First-principles data

With HSE06, we obtain for the vacancy-H pair (V_O–Hᵢ) in IGZO (InGaZnO₄) (P2/m) (cation-ordered structure, O site coordinated by 3 In + 1 Zn, average distance 2.12 Å, total magnetic moment 1 μB for q = +2 and 0 μB for q = +1, metastable configuration for q = +1) (remark: one charge is never the lowest (negative U); the pair isn't bound at some charges; such values missed their lab check) a relaxation energy (charge +2, from the geometry of charge +1) of 1.28 eV and a relaxation energy (charge +1, from the geometry of charge +2) of 0.89 eV.
Calculations on a C atom (bonded to 3 H and Si; one of 3 alike) of intact adsorbed SiMe3(NMe2) on fluorinated monoclinic HfO₂(1̄11) with a surface F density of 18.3 × 10¹⁴ cm⁻² (at a coverage of 0.76/nm²) with PBEsol ΔSCF on r²SCAN+rVV10 geometries (remark: not checked against measurements; the surface is metastable, as it has a lower form; a bond of the surface opens) yield a core-level C 1s binding-energy shift (relative to C bonded to 3 H and Si in gaseous SiMe3(NMe2)) of 1.47 eV.
With r²SCAN+rVV10, we obtain for the reaction [C4H3S]* + Ru(tmm)(CO)3 → [C4H3S]Ru(tmm)(CO)2* + CO (Ru(tmm)(CO)3 = tricarbonyl(trimethylenemethane)ruthenium) at a full inhibitor layer of thiophene (bound by thiophene → C4H3S* + ½ H2; 3.9 per nm²), less one molecule per cell, on clean TiN(100) (1.78 nm² surface unit cell) (remark: an unconfirmed saddle) a reacting Ru-S distance at the transition state of 3.07 Å and a reacting Ru-C distance at the transition state of 2.81 Å.
With DD-r²SCAN, we obtain for interstitial Mn in zinc-blende SiGe (F-43m) (an ordered alloy, in its lowest form at each charge) (remark: not checked against measurements) a transition level above valence band (+2/+1) of 0.26 eV, a pressure coefficient of the transition level's height above the valence band (+2/+1) of -25 meV/GPa and a pressure coefficient of the transition level's depth below the conduction band (+2/+1) of 8 meV/GPa.